gaseous SiEt, name: ethylsilicon / G0W0@ωB97X-D3(BJ)//ωB97X-D3(BJ) (remark: not checked against measurements) / binding energy of occupied level 1 (counted from the highest, with levels of like energy grouped): 7.2 eV / binding energy of occupied level 2 (counted from the highest, with levels of like energy grouped): 9.3 eV / binding energy of occupied level 3 (counted from the highest, with levels of like energy grouped): 9.7 eV / binding energy of occupied level 4 (counted from the highest, with levels of like energy grouped): 12.9 eV / binding energy of occupied level 5 (counted from the highest, with levels of like energy grouped): 13.2 eV / binding energy of occupied level 6 (counted from the highest, with levels of like energy grouped): 13.7 eV
gaseous BCl3(thf), name: trichloro(tetrahydrofuran)boron / G0W0@ωB97X-D3(BJ)//ωB97X-D3(BJ) / binding energy of occupied level 1 (counted from the highest, with levels of like energy grouped): 10.4 eV / binding energy of occupied level 2 (counted from the highest, with levels of like energy grouped): 10.8 eV / binding energy of occupied level 3 (counted from the highest, with levels of like energy grouped): 11.4 eV / binding energy of occupied level 4 (counted from the highest, with levels of like energy grouped): 11.5 eV / binding energy of occupied level 5 (counted from the highest, with levels of like energy grouped): 11.7 eV / binding energy of occupied level 6 (counted from the highest, with levels of like energy grouped): 12.3 eV
gaseous Hf(CF3)Cl3, name: trichloro(trifluoromethyl)hafnium / G0W0@ωB97X-D3(BJ)//ωB97X-D3(BJ) (remark: not checked against measurements) / binding energy of occupied level 1 (counted from the highest, with levels of like energy grouped): 11.6 eV / binding energy of occupied level 2 (counted from the highest, with levels of like energy grouped): 12.5 eV / binding energy of occupied level 3 (counted from the highest, with levels of like energy grouped): 12.8 eV / binding energy of occupied level 4 (counted from the highest, with levels of like energy grouped): 13.3 eV / binding energy of occupied level 5 (counted from the highest, with levels of like energy grouped): 13.9 eV / binding energy of occupied level 6 (counted from the highest, with levels of like energy grouped): 14.5 eV
gaseous AsOCl, name: chlorooxoarsenic / G0W0@ωB97X-D3(BJ)//ωB97X-D3(BJ) / binding energy of occupied level 1 (counted from the highest, with levels of like energy grouped): 11.1 eV / binding energy of occupied level 2 (counted from the highest, with levels of like energy grouped): 11.9 eV / binding energy of occupied level 3 (counted from the highest, with levels of like energy grouped): 13.4 eV / binding energy of occupied level 4 (counted from the highest, with levels of like energy grouped): 13.6 eV / binding energy of occupied level 5 (counted from the highest, with levels of like energy grouped): 14.4 eV / binding energy of occupied level 6 (counted from the highest, with levels of like energy grouped): 19.0 eV
gaseous NHBr, name: bromohydridonitrogen / G0W0@ωB97X-D3(BJ)//ωB97X-D3(BJ) (remark: not checked against measurements) / binding energy of occupied level 1 (counted from the highest, with levels of like energy grouped): 10.5 eV / binding energy of occupied level 2 (counted from the highest, with levels of like energy grouped): 10.6 eV / binding energy of occupied level 3 (counted from the highest, with levels of like energy grouped): 10.9 eV / binding energy of occupied level 4 (counted from the highest, with levels of like energy grouped): 12.1 eV / binding energy of occupied level 5 (counted from the highest, with levels of like energy grouped): 13.1 eV / binding energy of occupied level 6 (counted from the highest, with levels of like energy grouped): 13.7 eV
gaseous GeF2(OH), name: difluoro(hydroxo)germanium / G0W0@ωB97X-D3(BJ)//ωB97X-D3(BJ) (remark: not checked against measurements) / binding energy of occupied level 1 (counted from the highest, with levels of like energy grouped): 10.7 eV / binding energy of occupied level 2 (counted from the highest, with levels of like energy grouped): 13.1 eV / binding energy of occupied level 3 (counted from the highest, with levels of like energy grouped): 13.4 eV / binding energy of occupied level 4 (counted from the highest, with levels of like energy grouped): 13.9 eV / binding energy of occupied level 5 (counted from the highest, with levels of like energy grouped): 14.6 eV / binding energy of occupied level 6 (counted from the highest, with levels of like energy grouped): 15.0 eV
gaseous GaCl2I, name: dichloroiodogallium / G0W0@ωB97X-D3(BJ)//ωB97X-D3(BJ) / binding energy of occupied level 1 (counted from the highest, with levels of like energy grouped): 10.6 eV
gaseous (COF)2, name: oxalyl fluoride / G0W0@ωB97X-D3(BJ)//ωB97X-D3(BJ) / binding energy of occupied level 1 (counted from the highest, with levels of like energy grouped): 12.7 eV / binding energy of occupied level 2 (counted from the highest, with levels of like energy grouped): 14.5 eV / binding energy of occupied level 3 (counted from the highest, with levels of like energy grouped): 15.0 eV / binding energy of occupied level 4 (counted from the highest, with levels of like energy grouped): 15.3 eV / binding energy of occupied level 5 (counted from the highest, with levels of like energy grouped): 15.8 eV / binding energy of occupied level 6 (counted from the highest, with levels of like energy grouped): 17.3 eV
gaseous SiMe3(O2CH), name: (formato)trimethylsilane / G0W0@ωB97X-D3(BJ)//ωB97X-D3(BJ) / binding energy of occupied level 1 (counted from the highest, with levels of like energy grouped): 10.9 eV / binding energy of occupied level 2 (counted from the highest, with levels of like energy grouped): 11.0 eV / binding energy of occupied level 3 (counted from the highest, with levels of like energy grouped): 11.3 eV / binding energy of occupied level 4 (counted from the highest, with levels of like energy grouped): 12.2 eV / binding energy of occupied level 5 (counted from the highest, with levels of like energy grouped): 12.8 eV / binding energy of occupied level 6 (counted from the highest, with levels of like energy grouped): 13.9 eV
gaseous SiPhCl2, name: dichloro(phenyl)silicon / G0W0@ωB97X-D3(BJ)//ωB97X-D3(BJ) (remark: not checked against measurements) / binding energy of occupied level 1 (counted from the highest, with levels of like energy grouped): 8.3 eV / binding energy of occupied level 2 (counted from the highest, with levels of like energy grouped): 9.6 eV / binding energy of occupied level 3 (counted from the highest, with levels of like energy grouped): 9.9 eV / binding energy of occupied level 4 (counted from the highest, with levels of like energy grouped): 11.5 eV / binding energy of occupied level 5 (counted from the highest, with levels of like energy grouped): 11.8 eV / binding energy of occupied level 6 (counted from the highest, with levels of like energy grouped): 11.8 eV
gaseous RhH2F, name: fluorodihydridorhodium / G0W0@ωB97X-D3(BJ)//ωB97X-D3(BJ) (remark: not checked against measurements; a species has a lower, rearranged form) / binding energy of occupied level 1 (counted from the highest, with levels of like energy grouped): 10.1 eV / binding energy of occupied level 2 (counted from the highest, with levels of like energy grouped): 10.6 eV / binding energy of occupied level 3 (counted from the highest, with levels of like energy grouped): 13.0 eV / binding energy of occupied level 4 (counted from the highest, with levels of like energy grouped): 13.4 eV / binding energy of occupied level 5 (counted from the highest, with levels of like energy grouped): 13.8 eV / binding energy of occupied level 6 (counted from the highest, with levels of like energy grouped): 14.5 eV
gaseous Si(NH2)(NMe2)3, name: aminotris(dimethylamino)silane / G0W0@ωB97X-D3(BJ)//ωB97X-D3(BJ) / binding energy of occupied level 1 (counted from the highest, with levels of like energy grouped): 8.1 eV / binding energy of occupied level 2 (counted from the highest, with levels of like energy grouped): 8.5 eV / binding energy of occupied level 3 (counted from the highest, with levels of like energy grouped): 9.8 eV / binding energy of occupied level 4 (counted from the highest, with levels of like energy grouped): 12.1 eV / binding energy of occupied level 5 (counted from the highest, with levels of like energy grouped): 12.8 eV / binding energy of occupied level 6 (counted from the highest, with levels of like energy grouped): 13.6 eV
gaseous BiI2, name: bismuth diiodide / G0W0@ωB97X-D3(BJ)//ωB97X-D3(BJ) (remark: not checked against measurements) / binding energy of occupied level 1 (counted from the highest, with levels of like energy grouped): 7.9 eV / binding energy of occupied level 2 (counted from the highest, with levels of like energy grouped): 9.5 eV / binding energy of occupied level 3 (counted from the highest, with levels of like energy grouped): 9.7 eV / binding energy of occupied level 4 (counted from the highest, with levels of like energy grouped): 9.9 eV / binding energy of occupied level 5 (counted from the highest, with levels of like energy grouped): 10.2 eV / binding energy of occupied level 6 (counted from the highest, with levels of like energy grouped): 10.8 eV
gaseous ZnMe(OtBu), name: (tert-butoxo)(methyl)zinc / G0W0@ωB97X-D3(BJ)//ωB97X-D3(BJ) / binding energy of occupied level 1 (counted from the highest, with levels of like energy grouped): 9.4 eV
gaseous SiH3OO, name: silylperoxyl radical / G0W0@ωB97X-D3(BJ)//ωB97X-D3(BJ) (remark: not checked against measurements) / binding energy of occupied level 1 (counted from the highest, with levels of like energy grouped): 10.8 eV / binding energy of occupied level 2 (counted from the highest, with levels of like energy grouped): 11.4 eV / binding energy of occupied level 3 (counted from the highest, with levels of like energy grouped): 11.7 eV / binding energy of occupied level 4 (counted from the highest, with levels of like energy grouped): 13.1 eV / binding energy of occupied level 5 (counted from the highest, with levels of like energy grouped): 13.5 eV / binding energy of occupied level 6 (counted from the highest, with levels of like energy grouped): 13.6 eV
gaseous AlCl2(NHtBu), name: (tert-butylamido)dichloroaluminium / G0W0@ωB97X-D3(BJ)//ωB97X-D3(BJ) / binding energy of occupied level 1 (counted from the highest, with levels of like energy grouped): 9.5 eV